r2SCAN meta-GGA run on ScNiRhCu (Pmmm) finished: interband ε2 (3 eV) = 16, interband ε2 (5 eV) = 7.8